crystal & space group & case & theory & remark & result \\
\hline
NaBeP & P4/nmm & (100) surface, 9.4 Å film & N12-SX & doubtful: it includes the strain energy of another functional's geometry & surface energy per unit area 0.70 J m-2 \\
O3TiV & P21/m & (010) facet, 10.1-Å-thick slab & PBEsol+DMFT & - & maximum PM-phase persistent d-shell moment 2.660 Bohr magnetons; largest equal-time local magnetic moment of any d shell 2.830 Bohr magnetons \\